First-principles data

DFT (r2SCAN) predicts that a single additional Ga atom in orthorhombic TiSi2 (space group Fddd) (Si-site kick-out, with the displaced Si kept in the cell) has a Ga site moment, m(Ga) of 0 μ_B, an Ω_rel of 21.4 Å³, a shortest Ga-Si interatomic distance of 2.46 angstrom and a shortest Ga-Ti interatomic distance of 2.51 angstrom.